Simulation summary

When K2Na2PdPtAs4 (C2/m) is calculated with MACE-MPA-0 (machine-learned potential), the bulk modulus is 26 GPa.

We ran HSE06 on Zr₆Al₂P (P6̄2m, no. 189) and found that its bulk modulus is 124 GPa.

We ran PBEsol on KHBr₂ (I4/mcm, no. 140) and found that its bulk modulus is 13 GPa.

When AlSnS₂ (I4/mcm, no. 140) is calculated with PBEsol, the bulk modulus is 43 GPa.

We ran LDA on Zn₂SiGeP₄ (I4̄, no. 82) and found that its bulk modulus is 93 GPa.

When Pb₄SnTe₅ (I4/mmm, no. 139) is calculated with PBEsol, the bulk modulus is 45 GPa.

When Pd₄Au₃In₂ (C2/m, no. 12) is calculated with MACE-MPA-0 (machine-learned potential), the bulk modulus is 123 GPa.

When ScPO3 (R3m) is calculated with SevenNet-0 (machine-learned potential), the bulk modulus is 63 GPa.

We ran r²SCAN on Ir₂Rh₂Zn₂AlIn (P4̄2m, no. 111) and found that its bulk modulus is 209 GPa.

When Zr₄CN₃ (P3̄m1, no. 164) is calculated with PET-OMat-S (machine-learned potential), the bulk modulus is 227 GPa.

When SrPt₄Sb₄P₂ (Cc, no. 9) is calculated with PET-OMat-S (machine-learned potential), the bulk modulus is 101 GPa.

When Ca₂SiTeSe₃ (Amm2, no. 38) is calculated with PBEsol, the bulk modulus is 39 GPa.